Calculated properties

first-order saddle point on the gas-phase ligand-exchange pathway from MoF6 + AlCl3 to MoClF5 + AlCl2F, step 2 of 2 along the singlet reaction coordinate | ωB97X-D3(BJ) | Mo-F distance (bond that the reaction breaks): 3.06 Å | Mo-F Mayer bond order (bond that the reaction breaks): 0.08 | Al-Cl distance (bond that the reaction breaks): 2.38 Å | Al-Cl Mayer bond order (bond that the reaction breaks): 0.46 | Mo-Cl distance (bond that the reaction forms): 2.42 Å | Mo-Cl Mayer bond order (bond that the reaction forms): 0.82
bimolecular gas-phase insertion step SiCl2 + MoO2F2 → MoO2(SiCl2F)F | ωB97X-D3(BJ) (remark: a species has a lower, rearranged form) | Mo-F distance (broken bond, in the product): 3.48 Å | Mo-F Mayer bond order (broken bond, in the product): 0.00 | Mo-Si distance (new bond in the product): 2.54 Å | Mo-Si Mayer bond order (new bond in the product): 0.90 | Si-F distance (new bond in the product): 1.58 Å | Si-F Mayer bond order (new bond in the product): 1.19
first-order saddle point on the gas-phase ligand-exchange pathway from MoO2F2 + Zn(C2H5)2 to MoO2(C2H5)F + Zn(C2H5)F, singlet reaction channel | ωB97X-D3(BJ) | Mo-F distance (breaking bond): 1.85 Å | Mo-F Mayer bond order (breaking bond): 0.82 | Zn-C distance (breaking bond): 1.99 Å | Zn-C Mayer bond order (breaking bond): 0.87 | Mo-C distance (forming bond): 3.05 Å | Mo-C Mayer bond order (forming bond): 0.17
product complex of the vapor-phase ligand redistribution MoO2F2 + AlH(CH3)2 → MoH(O)2F + Al(CH3)2F, spin multiplicity 1 | ωB97X-D3(BJ) | Mo-F distance (bond that the reaction breaks): 2.22 Å | Mo-F Mayer bond order (bond that the reaction breaks): 0.29 | Al-H distance (bond that the reaction breaks): 3.51 Å | Al-H Mayer bond order (bond that the reaction breaks): 0.00 | Mo-H distance (bond that the reaction forms): 1.69 Å | Mo-H Mayer bond order (bond that the reaction forms): 0.96
gas-phase reaction MoOF4 + SiH3NHSiH3 → MoO(N(SiH3)2)F3 + HF, second reactant: a molecular model of an imide bridge; surface modeled: silicon nitride | ωB97X-D3(BJ) | Mo-F distance (reacting bond in the first reactant): 1.84 Å | Mo-F Mayer bond order (reacting bond in the first reactant): 0.90 | Hirshfeld charge on the Mo in the first reactant: 1.13 e | H-N distance (reacting bond in the second reactant): 1.01 Å | H-N Mayer bond order (reacting bond in the second reactant): 0.91
gas-phase TS connecting the reactants MoOF4 and cyclo[OSiH2OSiH2] with the product MoO(OSiH2OSiH2F)F3, singlet path; second reactant: a molecular model of a siloxane ring of two Si; surface modeled: silica | ωB97X-D3(BJ) | Mo-F distance (breaking bond): 2.09 Å | Mo-F Mayer bond order (breaking bond): 0.38 | Si-O distance (breaking bond): 1.94 Å | Si-O Mayer bond order (breaking bond): 0.54 | Mo-O distance (forming bond): 2.08 Å | Mo-O Mayer bond order (forming bond): 0.42
gaseous MoF(NH2)⁻, quartet, anion of: amidofluoromolybdenum | ωB97X-D3(BJ) (remark: a ground state's spin is unsure) | Mo-F distance: 1.961 Å | Mo-N distance: 1.977 Å | F-Mo-N angle: 158 degrees
the gas-phase reaction MoF6 + Si(NH2)4 → Mo(NHSi(NH2)3)F5 + HF, second reactant: a molecular model of an amino group; surface modeled: silicon nitride | ωB97X-D3(BJ) | Mo-F distance (reacting bond in the first reactant): 1.82 Å | Mo-F Mayer bond order (reacting bond in the first reactant): 0.97 | Hirshfeld charge on the Mo in the first reactant: 1.15 e | H-N distance (reacting bond in the second reactant): 1.01 Å | H-N Mayer bond order (reacting bond in the second reactant): 0.95
the reactant complex of the gas-phase reaction MoF6 + cyclo[NHSiH2NHSiH2] → Mo(cyclo[NSiH2NHSiH2])F5 + HF, singlet; second reactant: a molecular model of a silazane ring of two Si; surface modeled: silicon nitride | ωB97X-D3(BJ) | Mo-F distance (bond that the reaction breaks): 1.86 Å | Mo-F Mayer bond order (bond that the reaction breaks): 0.94 | H-N distance (bond that the reaction breaks): 1.02 Å | H-N Mayer bond order (bond that the reaction breaks): 0.89 | Mo-N distance (bond that the reaction forms): 2.23 Å | Mo-N Mayer bond order (bond that the reaction forms): 0.62
gas-phase silylation TS for MoO2F2 + Si2H6 → MoO2(SiH3)F + SiH3F, singlet reaction channel | ωB97X-D3(BJ) | Mo-F distance (breaking bond): 2.10 Å | Mo-F Mayer bond order (breaking bond): 0.33 | Si-Si distance (breaking bond): 2.48 Å | Si-Si Mayer bond order (breaking bond): 0.63 | Mo-Si distance (forming bond): 2.81 Å | Mo-Si Mayer bond order (forming bond): 0.44
gaseous MoF | PBE0-D3(BJ) | Mo-F distance (centre to ligand): 1.891 Å | intrinsic atomic orbital charge on the central Mo: 0.57 e | Bader charge on the central Mo: 0.70 e
the transition state of the gas-phase abstraction MoO2F2 + SiH3 → MoO2F + SiH3F, doublet path | ωB97X-D3(BJ) | Mo-F distance (breaking bond): 1.96 Å | Mo-F Mayer bond order (breaking bond): 0.57 | Si-F distance (forming bond): 2.28 Å | Si-F Mayer bond order (forming bond): 0.23
protonolysis channel of the gas-phase MoF6 + (CH3)3CNH2 reaction leading to Mo((CH3)3CNH)F5 + HF | ωB97X-D3(BJ) | Mo-F distance (reacting bond in the first reactant): 1.82 Å | Mo-F Mayer bond order (reacting bond in the first reactant): 0.97 | Hirshfeld charge on the Mo in the first reactant: 1.15 e | H-N distance (reacting bond in the second reactant): 1.02 Å | H-N Mayer bond order (reacting bond in the second reactant): 0.99
the gas-phase ligand exchange MoF6 + Si2H6 → MoHF5 + SiH3SiH2F | ωB97X-D3(BJ) | Mo-F distance (reacting bond in the first reactant): 1.82 Å | Mo-F Mayer bond order (reacting bond in the first reactant): 0.97 | Hirshfeld charge on the Mo in the first reactant: 1.15 e | Si-H distance (reacting bond in the second reactant): 1.49 Å | Si-H Mayer bond order (reacting bond in the second reactant): 0.95 | Hirshfeld charge on the Si at the reaction site in the second reactant: 0.2 e
the reactant complex of the gas-phase abstraction MoO2F2 + SiH3 → MoO2F + SiH3F, doublet | ωB97X-D3(BJ) | Mo-F distance (bond that the reaction breaks): 1.88 Å | Mo-F Mayer bond order (bond that the reaction breaks): 0.78 | Si-F distance (bond that the reaction forms): 2.91 Å | Si-F Mayer bond order (bond that the reaction forms): 0.00
the gas-phase silylation MoF6 + SiH4 → Mo(SiH3)F5 + HF | ωB97X-D3(BJ) | Mo-F distance (reacting bond in the first reactant): 1.82 Å | Mo-F Mayer bond order (reacting bond in the first reactant): 0.97 | Hirshfeld charge on the Mo in the first reactant: 1.15 e | H-Si distance (reacting bond in the second reactant): 1.48 Å | H-Si Mayer bond order (reacting bond in the second reactant): 0.96
gas-phase reaction MoF6 + cyclo[NHSiH2NHSiH2] → Mo(NHSiH2NHSiH2F)F5, second reactant: a molecular model of a silazane ring of two Si; surface modeled: silicon nitride | ωB97X-D3(BJ) | Mo-F distance (reacting bond in the first reactant): 1.82 Å | Mo-F Mayer bond order (reacting bond in the first reactant): 0.97 | Hirshfeld charge on the Mo in the first reactant: 1.15 e